Simulation summary

bare TiN(100) vs. a-SiO₂, σ(OH) = 4.1 nm⁻², initial uptake of hydridodimethylaluminium with no inhibitor, precursor partial pressure 10 Pa / transition-state theory on optB88-vdW//r²SCAN+rVV10 (no better than guessing on published processes) (remark: r2SCAN+rVV10 missed its lab check on sticking probabilities; first steps on ideal surfaces, not a film's selectivity; one patch of a glass that a learned potential made; the slab has a lower form; this approach missed its lab check on selectivity; uptake on TiN(100) may be too high) / decimal log of the ratio of uptake rates on TiN(100) and on SiO₂ at 150 °C: 0.0 / decimal log of the ratio of uptake rates on TiN(100) and on SiO₂ at 250 °C: 0.0